Simulation summary

Q: What does r2SCAN give for Cu$_5$AuZn$_4$ (P4/mmm)?
A: The interband ε2 (0.5 eV) is 66, the interband ε2 (0.75 eV) is 22, the interband ε2 (1 eV) is 17, the interband ε2 (1.25 eV) is 12, the interband ε2 (1.5 eV) is 7.7 and the interband ε2 (2 eV) is 2.5.

Q: What does r2SCAN give for YTiBO5 (C2/c)?
A: The hole mass (at 8° from the normal to the bc plane) is 1.7 m_e, the hole mass (at 8° from c) is 3.3 m_e and the hole mass (along b) is 4.1 m_e.

Q: What does r2SCAN give for La2YPdPt2Sn3 (Amm2)?
A: The states at the Fermi level per eV per atom of its element (Sn 5p) is 0.21.

Task: estimate the r2SCAN+U result for Rb$_2$CrPu$_3$O$_{12}$ (C2/m).
Answer: formation energy -2.40 eV/atom

Q: What does r2SCAN give for Sc$_4$Ir$_3$Zn (I4/mmm)?
A: The quadrupole coupling size (Zn) is 5.59 MHz and the highest NQR line (Zn) is 1.68 MHz.

Task: estimate the r2SCAN result for Nb$_6$FeAl (Pm$\bar{3}$).
Answer: mean Bader charge (Nb) 0.20 e, mean Bader charge (Fe) -0.88 e and mean Bader charge (Al) -0.31 e

Task: estimate the r2SCAN result for RbY(TeO3)2 (Pnma).
Answer: gap slope with pressure -153 meV/GPa, calculated gap slope with log volume 3.14 eV, calculated least direct gap slope with log volume 3.14 eV and hydrostatic bulk modulus 20.6 GPa

Q: What does HSE06 give for NiIr$_2$Te$_4$ (Fd$\bar{3}$m)?
A: The calculated band gap is 0.00 eV.

Q: What does r2SCAN give for VCu5Au6 (Immm)?
A: The formation energy is -0.04 eV/atom.

Q: What does r2SCAN give for Pd$_{12}$Cu$_5$Au (C2/m)?
A: The formation energy is -0.06 eV/atom.

Q: What does HSE06 give for Tl$_2$PbMnBr$_6$ (R$\bar{3}$)?
A: The calculated least direct gap is 3.67 eV and the calculated band gap with spin-orbit coupling is 3.19 eV.

Task: estimate the r2SCAN+rVV10 result for KBaCrS$_4$ (P2$_1$/m).
Answer: magnetisation 0.063 T and spin polarisation at Fermi level 100 %

Q: What does r2SCAN give for Sr$_2$Pd$_4$Ga$_3$Al (P$\bar{4}$m2)?
A: The interband ε2 (3 eV) is 4.9 and the interband ε2 (5 eV) is 4.4.

Task: estimate the HSE06 result for CeGaSbO$_6$ (P$\bar{3}$1c).
Answer: calculated band gap 3.38 eV

Q: What does r2SCAN give for La$_4$Ti$_3$O$_{12}$ (P$\bar{1}$)?
A: The nearest neighbours (Ti–O) is 1.86 Å and the nearest neighbours (La–O) is 2.33 Å.

Q: What does r2SCAN give for Ba$_3$ZnSb$_2$O$_9$ (P6$_3$/mmc)?
A: The shear modulus is 46.3 GPa, the Young's modulus is 123 GPa, the Poisson ratio is 0.32, the density is 6.65 g/cm³, the hydrostatic bulk modulus is 115 GPa and the universal anisotropy index is 0.84.